DFT results

Crystal	Space group	System	Functional	Remark	Result
Ta$_{5}$Al	Cmmm	ε_[010] = +2.25%, uniaxial	SCAN	-	electronic density of states near the Fermi level (within about 0.2 eV) 0.940 states/eV per atom
Cu$_{2}$ZnPbSe$_{3}$Te	Cm	-	MVS	-	electronic density of states near the Fermi level (within about 0.2 eV) 0.188 states/eV per atom
Nb$_{3}$MoRu$_{2}$	P4/mmm	(001) plane strained biaxially by +1%	DFT (LDA)	-	electronic density of states near the Fermi level (within about 0.2 eV) 0.815 states/eV per atom
PtNi9	P-6m2	no spin	BEEF-vdW	doubtful: the average over energy may be far from the value at the Fermi level itself, and can even change the other way	electronic density of states near the Fermi level (within about 0.2 eV) 3.404 states/eV per atom
SrRhPdO$_{6}$	P312	-	DFT-r2SCAN	-	electronic density of states near the Fermi level (within about 0.2 eV) 0.097 states/eV per atom; spin polarization ratio near the Fermi energy -76.39 %; highest spin magnetic moment among all atomic sites 1.262 Bohr magnetons
PtPdLiGa	P4mm	-	DFT-r2SCAN	-	electronic density of states near the Fermi level (within about 0.2 eV) 0.264 states/eV per atom; mean Fermi velocity ⟨v$_{F}$⟩ 7.296 10⁵ m/s
Ag$_{3}$In	I4/mmm	ε_[001] = -0.8%, uniaxial	BLYP	-	electronic density of states near the Fermi level (within about 0.2 eV) 0.315 states/eV per atom; mean Fermi velocity ⟨v$_{F}$⟩ 11.98 10⁵ m/s; energy difference ΔE with respect to the unstrained lattice 0.137 meV atom⁻¹; uniaxial stress (+ tensile, − compressive) -0.219 GPa
TiPt8	I4/mmm	+0.5% uniaxial strain along [001]	DFT-PBEsol	-	electronic density of states near the Fermi level (within about 0.2 eV) 0.910 states/eV per atom; energy difference ΔE with respect to the unstrained lattice 0.200 meV atom⁻¹; uniaxial stress (+ tensile, − compressive) 0.939 GPa